Task: estimate the PBEsol ΔSCF on r2SCAN+rVV10 geometries result for an N atom (in C6H17N3Si; bonded to 2 C and Si, and to W of the surface; N-C 1.47 Å, N-Si 1.92 Å, N-surface W 2.20 Å) of reacted SiH(NMe2)3 (split into C6H18N3Si (on W) and H (on W)) on clean (110) surface of tungsten (adsorbed at a surface density of 0.88 × 10¹⁴ per cm²) (remark: not checked against measurements; other products may be lower).
Answer: ΔEB(N 1s) relative to gas-phase 3DMAS (N bound to 2 C and Si), with Φ of the adsorbate-free surface added to the adsorbate's EB 0.23 eV

Task: estimate the HSE06 on r2SCAN geometries result for an O atom (bonded to 2 In and 2 Zn; 3.37 Å from the defect) at an O vacancy (charge +2; the missing O was bonded to 1 In, 1 Ga and 2 Zn; nearest metals Zn at 1.6 Å, In at 2.3 Å, Zn at 2.3 Å, Ga at 2.7 Å and In at 3.4 Å) in amorphous InGaZnO4 cooled from the melt at 270 K/ps (remark: such values missed their lab check; a learned potential made the glass).
Answer: ¹⁷O quadrupolar coupling constant C_Q 1.87 MHz

Q: What does harmonic transition-state theory on rev-vdW-DF2 give for the reaction Al(CH3)Cl* → Al(CH3)* + Cl* on Al-terminated Al3Ti(110) (remark: this method missed its lab check on barriers)?
A: The log10 kf(200 °C) in s⁻¹ is 10.4, the log10 kf(300 °C) in s⁻¹ is 10.8, the log10 kf(400 °C) in s⁻¹ is 11.1 and the base-10 logarithm of the per-site reverse rate constant in s⁻¹ at 300 °C and unit coverages is 12.4.

Q: What does LAK on r2SCAN geometries give for a Zn atom (bonded to 4 O; 3.71 Å from the defect) at an O vacancy holding two H (charge +2; as one H on metal and a hydroxyl; the missing O was bonded to 3 In and 1 Ga; nearest metals Ga at 1.8 Å, In at 2.3 Å, In at 2.5 Å, In at 2.5 Å and Ga at 3.6 Å) in amorphous indium gallium zinc oxide with an atomic ratio of In:Ga:Zn = 2:1:2 (remark: such values missed their lab check; a learned potential made the glass; the sign means little, as η is near 1)?
A: The ⁶⁷Zn NQCC (C_Q) is -24.4 MHz.

Task: estimate the ωB97X-D3(BJ) result for the gas-phase abstraction Ni(tmeda)Cl2 + H → Ni(tmeda)Cl + HCl (tmeda: tetramethylethylenediamine).
Answer: activation entropy at 298 K and 1 bar relative to the separated reactants on the doublet surface -101.6 J/(mol K) and vibrational zero-point component of Δ‡H on the doublet PES referenced to the separated reactants 11.6 kJ/mol

Task: estimate the transition-state theory on rev-vdW-DF2//r2SCAN+rVV10 result for the reaction O-[C4H12NSi]* + Ru(EtCp)2 → O-Ru(EtCp)* + [C4H12NSi]EtCp (Ru(EtCp)2 = bis(ethylcyclopentadienyl)ruthenium) at a full inhibitor layer of bis(dimethylamino)dimethylsilane (bound by SiMe2(NMe2)2 + H* → SiC4H12N* + C2H7N; 1.7 per nm²) on amorphous HfO2 film surface with an areal OH density of 6.7/nm² (1.19 nm² supercell, gas pressure 10 Pa) (remark: not checked against measurements; from a constrained structure, not a true saddle; one patch of a glass that a learned potential made; with estimated vibrations).
Answer: log10[k(250 °C)/s⁻¹] for the adsorbed precursor state reacting -36.7

Task: estimate the B2GP-PLYP-D3(BJ)//ωB97X-D3(BJ) result for the gas-phase dissociative ionization e⁻ + SeS → Se⁺ + S + 2 e⁻ (remark: not checked against measurements).
Answer: thermochemical reaction threshold ΔE(0 K) 13.40 eV

Task: estimate the RPBE//rev-vdW-DF2 result for the overall reaction MoO2Br2(g) + 3 CH3CH(CH3)OH(g) → Mo(s) + 3 CH3C(CH3)O(g) + 2 HBr(g) + 2 H2O(g) (remark: this method missed its lab check, putting depositions too far uphill).
Answer: electronic contribution to the reaction energy 2.64 eV, thermodynamic driving force as ΔG of reaction at 200 °C, each gas at 1 bar 0.00 eV, thermodynamic driving force as ΔG of reaction at 300 °C, each gas at 1 bar -0.47 eV and thermodynamic driving force as ΔG of reaction at 400 °C, each gas at 1 bar -0.93 eV

Task: estimate the r2SCAN ΔSCF on r2SCAN+rVV10 geometries result for a Si atom (bonded to 3 Ru of the surface) of the adsorbed product of the step SiH2* → SiH* + H* (earlier: SiH4 dissociates at its bond to H, then the fragment gives H to the face) on clean (0001) surface of ruthenium (adsorbed at a surface density of 0.99 × 10¹⁴ per cm²) (remark: not checked against measurements; one H had left the Si atom beforehand, which the equation doesn't show; the product may have lower forms).
Answer: shift in Si 2p3/2 core ionisation energy (binding energy plus adsorbate-free surface work function) relative to silicon attached to 4 H in SiH4 gas -3.64 eV, initial-state contribution to ΔCEBE(Si 2p3/2) w.r.t. Si bonded to 4 H in an isolated SiH4 molecule, with the work function φ of the adsorbate-free slab added 0.81 eV and relaxation contribution to the Si 2p3/2 chemical shift relative to Si bonded to 4 H in the free SiH4 molecule, after addition of the adsorbate-free substrate's work function -4.45 eV

Task: estimate the r2SCAN+rVV10 result for the CsCl-type NiAl(110) / one sheet of 2H-TaS2 / CsCl-type NiAl(110) junction (from the bottom layer upward, supercells of 4:5:4 surface cells, maximum applied strain 1.4%, layer-to-layer rotations of 25° then 25° in the close-packed rows, zigzag rows for the sheet) (remark: an idealized interface).
Answer: net Bader charge per unit area on the bottom NiAl layer 3.4 e/nm², net Bader charge per area of the 2H-TaS2 -6.9 e/nm² and Q_Bader/A of the upper NiAl 3.4 e/nm²

Task: estimate the PW6B95-D3(BJ)//ωB97X-D3(BJ) result for an intermediate of the gas-phase ligand exchange Al(CH3CH(CH3)O)(CH3)2 + AlCl3 → Al(CH3)2Cl + Al(CH3CH(CH3)O)Cl2 (singlet, with both the reactant and the product bonds) (remark: not checked against measurements).
Answer: enthalpy at 298 K with respect to the infinitely separated reactants -229.2 kJ/mol

Task: estimate the PBEsol on HSE06 geometries result for an O vacancy (charge +2; 3.8 Å into the amorphous SiO2 from the interface at the C face (000-1) of 4H-SiC; nearest its centre are O at 2.3 Å, Si at 2.6 Å and O at 2.8 Å) in a stack of SiO2 on 4H-SiC(0001) and (000-1) (remark: atoms' shifts narrowly missed their lab check; one small model of the interface; atoms move off their sites).
Answer: defect-induced Si 2p BE shift in the initial-state approximation (one atom, 3.5 Å from the defect center) 1.13 eV, defect-induced Si 2p BE shift in the initial-state approximation (one atom, 3.6 Å from the defect center) 1.04 eV, defect-induced Si 2p BE shift in the initial-state approximation (one atom, 3.8 Å from the defect center) 0.99 eV, defect-induced Si 2p BE shift in the initial-state approximation (one atom, 3.9 Å from the defect center) 0.72 eV and defect-induced O 1s BE shift in the initial-state approximation (one atom, 3.9 Å from the defect center) 1.06 eV

Q: What does r2SCAN+rVV10 give for the etch step Cl2(g) → Cl (near the surface, with no covalent bond to it) + Cl (on a further Si), with none of the surface's bonds parted (the first reaction of Cl2 near the Si-Si back bond of (*Si)SiCl3; once the site has reacted with 2 Cl2) on (100)-(2×1) Si0.5Ge0.5 with one Cl on each dimer atom (in-plane supercell area: 1.22 nm2) (remark: includes the strain of a crowded layer; one random arrangement of the alloy)?
A: The zero-point vibrational energy correction to the barrier from the adsorbed state is -0.01 eV, the zero-point contribution to the energy of the transition state above the separated reactants is 0.00 eV, the ΔZPE of adsorption before reaction is 0.01 eV and the ZPE correction to the reaction energy (separated reactants → product) is 0.01 eV.

Q: What does TASK on r2SCAN geometries give for 3C-SiC:Sb (F-43m, 1.56% of Si sites, [Sb] = 7.6×10²⁰ cm⁻³) (periodically repeated neutral dopants, lattice constants fixed at the undoped r2SCAN values, no SOC) (remark: the same calculation in HSE06 missed its lab check)?
A: The calculated band-gap change ΔEg for jellium electron doping of the pure host to the same carrier concentration is -0.023 eV, the optical effective mass of the undoped host with the same number of electrons added in a jellium background is 0.321 m₀ and the bare free-carrier plasmon energy of the impurity-free host with the same number of added electrons in jellium is 1.80 eV.

Task: estimate the HSE06 on r2SCAN+rVV10 geometries result for polar orthorhombic (Pca21) Hf0.5Zr0.5O2 with Ga on 6.25% of the cation sites and compensating vacancies on 1.56% of the O sites (clamped to the polar phase's (111) plane at 0% biaxial strain, in its own lowest orientation, one quasi-random Hf15Zr15Ga2O63 cell) (remark: not checked against measurements).
Answer: highest occupied level relative to that of the polar Pca2_1 film, aligned at the anions 0.00 eV and conduction band minimum relative to that of the polar Pca21 film (aligned at the anions) 0.00 eV

Q: What does HSE06 give for a Si dangling bond (backed by two N and one O) with added F near the interface of Si4O5N2 on Si(001) (4.1 Å into the amorphous Si4O5N2 from interface 1) (remark: one site in one model; shallow levels aren't counted; a lower structure may be missing)?
A: The thermodynamically stable charge state across the entire band gap of Si is 0.00 e.

Q: What does one-shot HSE06 on r2SCAN+rVV10 orbitals and geometries give for a vacuum-separated ZrO2 (010) slab containing 6 cation planes and constructed from the non-centrosymmetric orthorhombic structure (space group Pca2_1) (polar along c, each face carrying 4 H2O per 27 Å² surface cell) (remark: this method missed its lab check; some molecules are loosely bound and turn easily; sensitive to the arrangement of H; the k-mesh can miss a band edge)?
A: The ionisation energy I from bulk Ev at the face with higher E_vac is 8.49 eV and the E_vac − E_VBM(bulk) on the side with the lower vacuum level is 7.03 eV.

Q: What does LDA give for perovskite SrTiO3 with 1 La and 1 Li both substituting for Sr per 4 formula units (minimum-energy configuration among those sampled, fully optimized, Cm symmetry, a ≤ b ≤ c in pseudocubic notation) (remark: the same calculation in r2SCAN+rVV10 missed its lab check; the cell is polar, so this may be a frozen ferroelectric's response; omits the quantum motion that keeps real SrTiO3 non-polar)?
A: The a-axis soft-mode frequency is 103 cm⁻¹, the soft-mode frequency ωs in the b direction is 155 cm⁻¹, the polar soft-mode frequency ωSM along c is 257 cm⁻¹, the soft-mode fraction of the ionic dielectric constant along a is 0.13, the Δε_soft/ε_ion along b is 0.19 and the soft-mode fraction of the ionic dielectric tensor component ε_ion,cc is 0.16.

Q: What does HSE06 (partly with r2SCAN force constants) + T-matrix and Boltzmann transport give for interstitial C in c-boron arsenide (q = +1, 1 unpaired spin, defect density 1e20 cm⁻³, without phonon-carrier scattering) (remark: the same calculation in r2SCAN missed its lab check on dopants that give free carriers; leaves out scattering by the defect's spin or reorientation; from a small supercell, whose images affect the defect strongly)?
A: The 300 K lattice thermal conductivity with phonon MFPs boundary-limited to 20 nm is 19.4 W/mK, the 300 K lattice thermal conductivity with phonon MFPs boundary-limited to 100 nm is 51.9 W/mK and the 300 K lattice thermal conductivity with phonon MFPs boundary-limited to 1000 nm is 98.1 W/mK.

Task: estimate the PBEsol result for antipolar Pbca Hf0.5Zr0.5O2 co-doped with 6.25% Y and 3.12% Ge on the cation sublattice and charge-compensated by 1.56% vacancies on the O sublattice (zero external stress, random alloy modelled by one Zr15Hf14Y2GeO63 SQS) (remark: not checked against measurements).
Answer: short lattice constant of the pseudocubic cell 5.029 Å, intermediate axis length of the pseudocubic unit cell 5.061 Å and max(apc, bpc, cpc) 5.239 Å

Q: What does ωB97M-V//ωB97X-D3(BJ) give for gaseous BeF2 (name: beryllium difluoride) (remark: not checked against measurements; the ion is at best metastable)?
A: The adiabatic electron affinity (AEA) is -0.09 eV and the vertical detachment energy of the anion is 0.49 eV.

Task: estimate the r2SCAN+rVV10 result for CaTiO3 with the perovskite structure (stress-free Pnma structure) (remark: not checked against measurements).
Answer: mean bond distance around Ca 2.462 Å, Ca effective coordination number 7.7, mean bond distance around Ti 1.953 Å and Ti effective coordination number 6

Q: What does ωB97M-V/SMD//B3LYP-D4 give for aqueous Ge-Si scission with HF as the etching species (Ge(GeH3)(SiH3)(OH)-SiH3 cluster for SiGe) (extra explicit waters: 3, etchant: 1 M, mechanism: direct (no adduct), path: alternative to the lowest found) (remark: this method missed its lab check; ωB97M-V's barriers for Ge and SiGe are far above those from measured etch rates)?
A: The effective activation Gibbs energy at 25 °C (maximum rise above the lowest preceding minimum, reactants included) is 157.9 kJ/mol.

Task: estimate the LAK with a full core hole on r2SCAN geometries result for an O atom (neighbours Ga at 1.85 Å (which has 3 O), Zn at 1.99 Å (4 O), In at 2.17 Å (5 O); 2.41 Å from the defect) at an O vacancy (charge 0; the missing O was bonded to 1 In, 2 Ga and 1 Zn; nearest metals Ga at 1.7 Å, Ga at 1.7 Å, Zn at 1.8 Å, In at 2.7 Å and Ga at 3.2 Å) in amorphous indium gallium zinc oxide with an atomic ratio of In:Ga:Zn = 1:3:6 (remark: such values missed their lab check; a learned potential made the glass).
Answer: O K-edge onset energy relative to that of the same atom in the defect-free cell -0.27 eV and O K-edge XANES centroid shift (same atom, with defect minus without) -0.13 eV